Formula, Symmetry, Case, Theory, Remark, Result
2H-WTe2, P63/mmc, "Ti substituting for W, 5.56% Ti", HSE06 hybrid DFT, doubtful, total magnetization of the cell 2 μ_B
V5S8, C2/m, "Li substituting for V (site 1 of 3), 1 in 10", optPBE-vdW, "doubtful: the moment doesn't fit the electron count, so bands are partly filled on this k-mesh", total magnetization of the cell 11.36 μ_B; highest spin moment of any atom 1.648 μ_B
F₂HNa, "Pnnm, no. 58", "neutral Na vacancy, 32-atom supercell", DFT (PBEsol), -, total magnetization of the cell 1 μ_B; highest spin moment of any atom 0.084 μ_B
L10 CoPt, P4/mmm, "Na substituting for Co, 1 in 16", HSE06 hybrid DFT, "doubtful: the run may have ended in a false, metastable or unconverged electronic or spin state", total magnetization of the cell 37.98 μ_B
tetragonal O₃PbTi, -, "Ga substituting for Pb, x_Ga = 16.7%", DFT (PBEsol), -, total magnetization of the cell 0.998 μ_B
orthorhombic perovskite AlO₃Sc, -, "C substituting for O (site 1 of 2), x_C = 4.17%", DFT (PBEsol), -, total magnetization of the cell 2 μ_B; highest spin moment of any atom 0.981 μ_B
MoVPt2Se8, P2, "neutral Se vacancy (site 2 of 4), 24-atom cell", BEEF-vdW, -, total magnetization of the cell 0.005 μ_B; highest spin moment of any atom 0.500 μ_B
Br₄CaRb₂, "C2/m, no. 12", "Te substituting for Br (next to 2 Ca), substitution level 1/20", DFT (PBEsol), -, total magnetization of the cell 1 μ_B
K₃NbO₉Ta₂, "Cmmm, no. 65", "neutral interstitial F, 30-atom supercell", optB88-vdW, -, total magnetization of the cell 1 μ_B; highest spin moment of any atom 0.618 μ_B
NbVO5, Pmn21, "Mo substituting for Nb, 25% Mo", rMS-RPBEl, -, total magnetization of the cell 1 μ_B; highest spin moment of any atom 0.913 μ_B
AgCl₂Li, "I-42d, no. 122", "neutral Li vacancy, 32-atom supercell", r2SCAN+D3(BJ), -, total magnetization of the cell 0.999 μ_B; highest spin moment of any atom 0.132 μ_B
As₂Cs₂Ge, "Ibam, no. 72", "neutral Cs vacancy, 30-atom supercell", r2SCAN+rVV10, "doubtful: the moment doesn't fit the electron count, so bands are partly filled on this k-mesh", total magnetization of the cell 0.778 μ_B; highest spin moment of any atom 0.085 μ_B